First-principles data

polar orthorhombic HfO2 whose cation sites are 6.25% La and 6.25% Gd, with 3.12% of the O sites vacant to compensate, stress-free, Hf28La2Gd2O62 SQS supercell, one configuration by HSE06 hybrid DFT (remark: not checked against measurements; the polar phase is strongly distorted) => one third of the trace of the optical dielectric tensor 4.33
amorphous SiO2 surface with an OH density of 4.1 nm⁻², reaction [C4H9O3P]H* + Ru(EtCp)2 → [C4H9O3P]Ru(EtCp)* + EtCpH (Ru(EtCp)2 = bis(ethylcyclopentadienyl)ruthenium) at a full inhibitor layer of butylphosphonic acid (bound by BuPO3H2 + OH* → PC4H10O3* + H2O; 3.4 per nm²), 1.45 nm² periodic slab, gas held at 10 Pa by transition-state theory on ωB97M-V//r²SCAN+rVV10 (remark: not checked against measurements; an upper limit; assumes that the by-product leaves freely; from a constrained structure, not a true saddle; one patch of a glass that a learned potential made; the final products' energy is unknown; the slab has a lower form; with estimated vibrations) => lg(r_net / s⁻¹) per site, competing pathways excluded, T = 150 °C -30.1, lg(r_net / s⁻¹) per site, competing pathways excluded, T = 250 °C -25.0, lg(r_net / s⁻¹) per site, competing pathways excluded, T = 350 °C -21.5
low-density a-InGaZnO4 model with ρ = 5.53 g·cm⁻³, O atom (bonded to 1 Ga and 2 Zn; 2.49 Å from the defect) at an O vacancy holding two H (charge 0; as two H on metals; the missing O was bonded to 2 In and 2 Zn; nearest metals In at 2.0 Å, Zn at 2.2 Å, In at 2.3 Å, Zn at 2.5 Å and Zn at 3.5 Å) by LAK on r²SCAN geometries (remark: such values missed their lab check; a learned potential made the glass) => C_Q (e²qQ/h) of ¹⁷O 4.97 MHz
bare RuAl(110), surface Ru atom (bonded to 6 Al and 4 Ru, and to 3 C of the adsorbate; 0.3 Å above the adsorbate-free surface's top heavy atom) beside reacted thiophene (rearranged), coverage 1.00 per nm² by PBEsol ΔSCF on r²SCAN+rVV10 geometries (remark: its lab check passed, but had no case like this; other products may be lower) => Ru 3d5/2 core-level shift with respect to the substrate line 0.53 eV
reaction Ni(CO)3(OH2)⁺(g) → Ni(CO)2(OH2)⁺(g) + CO(g) by ωB97M-V//ωB97X-D3(BJ) (remark: not checked against measurements; far from the other functionals; the double hybrid and the other functionals disagree) => ΔE_diss(0 K) 0.67 eV
the reaction Co(CO)(NO)* → Co(CO)* + NO* on Co(0001) by RPBE//rev-vdW-DF2 (remark: this method puts whole depositions too far uphill; a ligand is bound by another atom than usual) => reaction energy with each species adsorbed separately -0.01 eV
ferrite (Fe), substitutional ruthenium dopant (RuFe) by DFT (PBEsol) (remark: the same calculation in RPBE missed its lab check) => defect relaxation volume 4.5 Å³, dE_f/dε for biaxial strain in the (110) plane, tension positive -78 meV/%, strain derivative of the defect formation energy under uniaxial tension along [100] -19 meV/%
tetragonal Zr2Si in I4/mcm, Si-rich by 0.2 at.% by PBEsol + dilute-defect thermodynamics (remark: the same calculation in r2SCAN missed its lab check on diffusion in compounds; a lower path may exist) => effective activation energy for diffusion along c via the Si antisite-vacancy pair at 300 °C (formation + migration) 4.00 eV
ZrO2 in the polar orthorhombic Pca2_1 phase, (111) film, biaxial strain ε = -1%, uniform switching, tetragonal pathway by DFT (PBEsol) (remark: not checked against measurements) => polarisation switching barrier 40.4 meV per formula unit, switched charge density along c divided by two (P_s) 56.7 μC/cm2
amorphous indium gallium zinc oxide with an atomic ratio of In:Ga:Zn = 2:1:1, O atom (neighbours Zn at 1.89 Å (which has 4 O), Zn at 1.96 Å (4 O), In at 2.09 Å (5 O), Zn at 2.19 Å (5 O); 2.5 Å from the defect) at an O vacancy (charge +2; the missing O was bonded to 3 In and 1 Zn; nearest metals In at 2.1 Å, In at 2.4 Å, Zn at 2.5 Å, In at 2.8 Å and Zn at 3.1 Å) by r²SCAN with half a core hole (remark: such values missed their lab check; a learned potential made the glass; includes a lasting rearrangement of the glass) => shift in the O K-edge absorption threshold with respect to the same atom without the defect -0.51 eV, O K-edge absorption centroid shift relative to the same atom without the defect 0.10 eV
*SiF2I2 → *SiFI2 + *F on the Co/Si-terminated CoSi(100) facet by r²SCAN+rVV10//rev-vdW-DF2 (remark: not checked against measurements; the slab's lower magnetic state isn't used) => reaction energy with each species adsorbed separately -1.08 eV
hexagonal LaHg3 in P63/mmc, structure optimized with r2SCAN by r²SCAN + SOC + Boltzmann transport with a constant mean free path (remark: the same calculation in r2SCAN missed its lab check; the mean Hall coefficient's sign depends on the scattering that is assumed) => ordinary Hall coefficient R_0 at 295 K in a weak field parallel to a (negative for electron-like carriers) -1.56 ×10⁻¹⁰ m³/C, ordinary Hall resistivity per unit field ρ_H/B at 295 K for weak B along c (negative for electron-like conduction) 1.02 ×10⁻¹⁰ m³/C, low-field ordinary Hall constant at 295 K, averaged over field directions (positive if hole-like) -0.700 ×10⁻¹⁰ m³/C
O vacancy in the vicinity of the a-Al2O3/a-HfO2 interface, layer: amorphous HfO2, distance from interface 2: 0.5 Å, bonded atoms: 1 Al + 3 Hf by HISS (remark: one site in one model; a metastable level in HSE06; not converged with the cell's size; a lower structure may be missing; the same calculation in HSE06 missed its lab check) => +2/+1 trap level above the valence band edge of amorphous HfO2 4.96 eV
NiF⁻ formation by electron attachment to gas-phase NiHF with loss of a neutral hydrogen atom by ωB97M-V//ωB97X-D3(BJ) (remark: not checked against measurements; a ground state's spin is unsure; an electronic state is unsure) => thermochemical threshold E_th(0 K) 1.33 eV
Si(100)-(2×1), with one F on each dimer atom, etch step (*Si)2(*SiF)SiF + ClF(g) → (*Si)(*SiF)SiF2 + *SiCl (ClF breaking the Si-Si back bond), 1.18 nm² cell by r²SCAN+rVV10 => new Si-F bond length in the product 1.59 angstrom, new Si-Cl bond length in the product 2.10 angstrom
alpha-Al2O3 in R-3c, arsenic substituting for aluminum (AsAl), defects of charge +2 at 1×10²⁰ cm⁻³, 300 K, single-mode relaxation time approximation, no scattering by free electrons or holes by PBEsol (partly with r²SCAN force constants) + T-matrix and Boltzmann transport (remark: the same calculation in r2SCAN missed its lab check on dopants that give free carriers; the defect's scattering is probably a little low) => frequency below which phonons carry 50% of the heat 4.2 THz, phonon mean free path Λ corresponding to a normalized cumulative thermal conductivity of 50% 52 nm
β-SiC, oxygen substituting for carbon (OC), q = +1, S = 1/2, n_def = 1 × 10²⁰ cm⁻³, no scattering by free electrons or holes by r²SCAN + T-matrix and Boltzmann transport (remark: this method missed its lab check on dopants that give free carriers; leaves out scattering by the defect's spin or reorientation) => lattice thermal conductivity κ_L at 300 K in the mass-only approximation for defect scattering 499 W/m·K
the Rh adatom on fcc Rh(331), ideal cut by DFT (PBEsol) (remark: not checked against measurements) => energy of formation, E_f, measured from the bulk 0.59 eV
orthorhombic TiSi2 in Cmcm, fluorine interstitial defect (F_i) by RPBE (remark: not checked against measurements) => relative formation energy of F (most stable site = 0) under extreme Ti-rich conditions, at which a native defect forms at no energy cost 2.15 eV, relative formation energy of F (most stable site = 0) under extreme Si-rich conditions, at which a native defect forms at no energy cost 1.78 eV, ΔE_f relative to the most stable F site (midpoint chemical potentials) 1.61 eV
otherwise clean Si(001)-2×1, with its top layer of Ge, reaction SnH2* → Sn* + H2(g) (elimination from an adsorbed fragment; the group's H leaves with one of its own H atoms) bridging the two atoms of one dimer (Ge and Ge), 2.36 nm² cell by RPBE//r²SCAN+rVV10 (remark: not checked against measurements; the surface rearranged as it relaxed) => reaction energy to the separated products -0.38 eV, reaction energy ΔE before by-product desorption, products adsorbed -0.35 eV, desorption energy of the volatile product -0.03 eV
elementary step CpH* → (Cp)* + H* on the Si termination of TaSi2(10-12) by optB88-vdW//rev-vdW-DF2 (remark: not checked against measurements) => reaction energy with each species adsorbed separately 0.13 eV
clean (100) surface of TiN, C atom (bonded to H, C and S, and to Ti of the surface; one of 2 alike) of intact adsorbed thiophene, areal coverage of 0.86 per square nanometer by r²SCAN ΔSCF on r²SCAN+rVV10 geometries (remark: not checked against measurements) => core-level C 1s binding-energy shift (relative to C bonded to H, C and S in gaseous thiophene, after adding the adsorbate-free surface's work function) -3.76 eV, initial-state part of the C 1s shift (relative to C bonded to H, C and S in gaseous thiophene, after adding the adsorbate-free surface's work function) -1.25 eV, final-state (screening) part of the C 1s shift (relative to C bonded to H, C and S in gaseous thiophene, after adding the adsorbate-free surface's work function) -2.51 eV
free-standing (001) slab of antipolar orthorhombic (Pbca) HfO2 with 6 cation layers, indexed with a = 10.0 Å, b = 5.2 Å, c = 5.0 Å, coverage of 2 H2O per 52 Å² on each surface by r²SCAN on r²SCAN+rVV10 geometries (remark: the same calculation in r2SCAN+rVV10 missed its lab check) => E_surf (mean of both faces, relative to the crystal and free H2O at 0 K) 0.8 J/m2, ΔE_ads per H2O vs. the bare slab (exothermic if negative) -1.849 eV
[PbF2(H2O)] species in an aqueous medium, singlet trigonal-pyramidal species by B3LYP-D4/C-PCM with 12 explicit outer waters => average Pb–F bond length 2.257 angstrom, mean lead–oxygen distance for inner-sphere water ligands 2.402 angstrom, number of H-bonds donated to outer-shell waters 2, number of H-bonds accepted from outer-shell waters 3
fluorine-on-oxygen substitutional defect in amorphous indium-gallium-zinc oxide (In:Ga:Zn molar ratio of 1:3:2), O site originally coordinated by two Ga at 1.86 and 1.89 Å and one In at 2.19 Å by HISS (remark: a learned potential made the glass; not checked against measurements; one site in one model) => energy change on filling the oxygen vacancy from ½F2 (charge 0 before and +1 after, Fermi level at the conduction band edge, negative if favourable) -4.21 eV, energy change on filling the oxygen vacancy from ½F2 (charge +2 before and +1 after, Fermi level at the conduction band edge, negative if favourable) -5.97 eV
amorphous indium gallium zinc oxide with an atomic ratio of In:Ga:Zn = 2:3:1, Ga atom (bonded to 4 O at 1.83 to 1.87 Å), quenched structure 2, no defects by LAK on r²SCAN geometries (remark: such values missed their lab check; a learned potential made the glass) => ⁷¹Ga QCC (C_Q) 8.1 MHz
hexagonal InN in P63mc, prismatic stacking fault (PSF) on the (11-20) plane, fault vector 1/2[1-101], fault spacing 30 Å by TASK on r²SCAN geometries (remark: not checked against measurements; a shift away from the gap comes only from the repetition) => calculated narrowing of the energy gap E_g 0.026 eV, valence band edge shift with respect to the perfect crystal 0.046 eV, ΔE_c relative to the perfect crystal (positive = higher in energy) 0.019 eV
Hf0.5Zr0.5O2 (polar orthorhombic Pca2₁) doped with La on 6.25% of the cation sublattice and charge-balanced by vacancies on 1.56% of O sites, (111) layer under equibiaxial strain of +2%, one Hf15Zr15La2O63 special quasi-random cell, domain-wall-free switching through Pbcm with oxygen displaced across the cation layers by r²SCAN+rVV10 => volume per cation at the transition state 34.40 Å³, calculated E_gap (at the transition state) 4.1 eV
gaseous SiF2BrI, name: bromodifluoroiodosilane by ωB97X-D3(BJ) => center–ligand internuclear distance R(Si–F) 1.580 angstrom, d(Si–Br) 2.172 angstrom, d(Si–I) 2.376 angstrom, ∠Br–Si–F 109 °, ∠Br–Si–I 112 °, F–Si–F interatomic angle 107 °
amorphous Si3N4 film surface with NH2 and NH site densities of 4.3 and 4.3 nm⁻², respectively, tricarbonyl(trimethylenemethane)ruthenium adsorbed on a full inhibitor layer of hexafluoroacetylacetone (enol) (bound by Hhfac + NH2* → C5HO2F6* + NH3; 1.7 per nm²), less one molecule per cell,, surface cell area 1.16 nm² by r²SCAN+rVV10 (remark: not checked against measurements; one patch of a glass that a learned potential made; the slab has a lower form) => molecular E_ads, negative for exothermic adsorption -0.78 eV
bare (110) face of molybdenum, reaction [C6H5N]H* + AlEt3 → [C6H5N]AlEt2* + C2H6 (AlEt3 = triethylaluminium) at a full inhibitor layer of aniline (bound by aniline → C6H6N* + ½ H2; 2.6 per nm²), surface cell area 1.54 nm² by r²SCAN+rVV10 => Bader partial charge on the reacting N atom in the transition-state structure -1.47 e, Bader partial charge on the reacting H atom in the transition-state structure 0.30 e, Bader partial charge on the reacting Al atom in the transition-state structure 2.39 e, Bader partial charge on the reacting C atom in the transition-state structure -0.49 e
CF2⁻ formation by electron attachment to gas-phase CF2Cl with loss of a neutral chlorine atom by B2GP-PLYP-D3(BJ)//ωB97X-D3(BJ) (remark: not checked against measurements) => thermochemical threshold E_th(0 K) 1.85 eV